Compound & System & Theory & Remark & Bond length averaged over the stretching bonds [Å] \\
\hline
amorphous SiO$_2$ with 4.1 OH/nm² & band of the O-H stretch of hydrogen-bonded OH bonded to Si (the lower in wavenumber of 2 such; one mode per cell) at the reacting site before the step O-H* + O-MoCl4* → (O)2MoCl3* + HCl (earlier: MoCl5 binds at O-H and loses Cl as HCl), 1.5 nm² per periodic cell & rev-vdW-DF2 & one small patch, and a learned potential made the glass & 0.985 \\